Simulation summary

Hg$_{3}$Cd$_{5}$S$_{7}$Te (Cm)
functional: r2SCAN
V/N: 27 A^3/atom

Hg$_{3}$BeTe$_{3}$S (R3m)
functional: HSE06
calculated band-gap energy: 1.0 eV

Na$_{2}$MgTiS$_{4}$ (sodium magnesium titanium sulfide) (I-42m)
functional: PET-MAD-S 1.6+D3(BJ) (machine-learned potential)
lowest optical-branch frequency at the BZ center (negative for an imaginary mode): 89.26 cm⁻¹

Co$_{8}$Pt$_{3}$ intermetallic (C2/m)
functional: BEEF-vdW
calculated band-gap energy: 0.0 eV

Ti$_{2}$CoNi$_{2}$Si$_{4}$ (titanium cobalt nickel silicide) (P-3m1)
functional: MACE-MPA-0 (machine-learned potential)
elastic stiffness c44: 25.20 GPa
Poisson's ratio (Hill): 0.378
longitudinal wave speed c$_{L}$ in a polycrystal: 6.404 km/s
transverse acoustic velocity v$_{T}$ in polycrystalline form: 2.836 km/s
θ$_{D}$^el: 393.8 K

Y2OsPt3Si4 (P-4m2)
functional: PBEsol
ΔH$_{f}$: -1.1 eV per atom

double perovskite TaLa$_{2}$NaO$_{6}$, +2.4% biaxial strain in the (100) plane
functional: r2SCAN
remark: doubtful
electron effective mass m*: 1.46 mₑ

KRuO$_{3}$ (potassium ruthenium oxide) (R-3), +1.5% biaxial strain in the (0001) plane
functional: r2SCAN
⟨σ$_{∥}$⟩ (tension positive): 4.547 GPa

Co4NiPt3 (Cm)
functional: MACE-MPA-0 (machine-learned potential)
Hill shear modulus: 78.09 GPa
polycrystalline Young's modulus (Hill): 209.8 GPa
Poisson's ratio (Hill): 0.344
longitudinal wave speed c$_{L}$ in a polycrystal: 4.827 km/s
transverse acoustic velocity v$_{T}$ in polycrystalline form: 2.356 km/s
θ$_{D}$^el: 335.3 K

Ga4Al3P4As3 (Imm2)
functional: HSE06
ΔH$_{f}$: -0.6 eV per atom

La$_{3}$Al$_{4}$Ge$_{2}$ (lanthanum aluminum germanide) (C2/m)
functional: LDA
V/N: 23 A^3/atom

ScPd$_{2}$Al$_{3}$ intermetallic (P6/mmm)
functional: r²SCAN-L
ΔH$_{f}$: -0.7 eV per atom

LuPt$_{2}$Al intermetallic (Fm-3m)
functional: BEEF-vdW
ΔH$_{f}$: -1.0 eV per atom

KNaZn$_{3}$O$_{4}$ (potassium sodium zinc oxide) (Cm), +0.75% biaxial strain in the (001) plane
functional: r2SCAN
strain-induced change in total energy: 0.511 meV/atom
⟨σ$_{∥}$⟩ (tension positive): 0.709 GPa

GdCu$_{2}$O$_{4}$ (gadolinium copper oxide) (I4$_{1}$/a)
functional: MACE-MPA-0 (machine-learned potential)
lowest optical-branch frequency at the BZ center (negative for an imaginary mode): 127.1 cm⁻¹

Mn$_{3}$Co$_{2}$Ni$_{7}$ intermetallic (Pmmm)
functional: LAK
remark: doubtful: it includes the strain energy of another functional's geometry
ΔH$_{f}$: -0.1 eV per atom

Ca$_{2}$RuCoSn$_{4}$ intermetallic (Amm2), +1% biaxial strain in the (001) plane
functional: HSE06
density of states within about 0.2 eV of the Fermi energy: 0.411 states/eV per atom
strain-induced change in total energy: 2.263 meV/atom
⟨σ$_{∥}$⟩ (tension positive): 1.696 GPa

RbRuO3 (R-3m)
functional: PBEsol
density of states within about 0.2 eV of the Fermi energy: 0.474 states/eV per atom

Ca$_{2}$MgNi$_{4}$Al$_{3}$ intermetallic (P-4m2)
functional: r2SCAN
V/N: 17 A^3/atom

ZrV$_{2}$WN$_{2}$ (zirconium vanadium tungsten nitride) (I-4m2)
functional: r²SCAN+SOC
remark: doubtful: it includes the strain energy of another functional's geometry
ΔH$_{f}$: -0.9 eV per atom

PbZnSe2 (I-42d)
functional: PBEsol
ΔH$_{f}$: -0.4 eV per atom

W$_{3}$TaS$_{4}$Se$_{4}$ (Imm2), -2.4% biaxial strain in the (010) plane
functional: HSE06+D3(BJ)
calculated band-gap energy: 0.0 eV

Pd$_{6}$AuPt intermetallic (P4/mmm)
functional: EAM (force field)
Hill shear modulus: 49.63 GPa
polycrystalline Young's modulus (Hill): 136.9 GPa
elastic stiffness c11: 231.0 GPa
elastic stiffness c12: 172.1 GPa
elastic stiffness c13: 167.6 GPa
elastic stiffness c33: 222.2 GPa

SiSSe (P2$_{1}$/c), +1% uniaxial strain along [001]
functional: HSE06+D3
calculated minimum direct energy gap: 3.949 eV
median optical transition energy E$_{med}$: 7.779 eV
strain-induced change in total energy: 0.358 meV/atom
uniaxial stress σ (positive in tension): 0.455 GPa

ZrCrSi4C6 (Pmm2), -1% uniaxial strain along [001]
functional: SCAN
net magnetization: 0.2 μB per atom

LAO (Pm-3m), on the lattice of LaTiO3
functional: r2SCAN
remark: without LO-TO splitting
highest phonon wavenumber at q = 0 (without LO–TO splitting): 538 cm⁻¹

V2S3Se (P3m1)
functional: rev-vdW-DF2
V/N: 17 A^3/atom

Hg4ZnSe2Te3 (R3m)
functional: BEEF-vdW
V/N: 34 A^3/atom

ZrBi$_{3}$CuNa$_{2}$S$_{8}$ (C2/m)
functional: PBEsol
electron effective mass m*: 0.26 mₑ

delafossite PdRhO$_{2}$
functional: PBEsol
V/N: 12 A^3/atom

C$_{9}$H$_{9}$ClO$_{3}$ (P2$_{1}$), at 1 GPa
functional: r²SCAN+D3(BJ)
remark: without LO-TO splitting
highest phonon wavenumber at q = 0 (without LO–TO splitting): 3233 cm⁻¹

eta-Sn$_{4}$Au (Ccce), +1.8% shear strain between [001] and [100]
functional: SevenNet-l3i5 (machine-learned potential)
strain-induced change in total energy: 0.209 meV/atom
shear stress: 0.139 GPa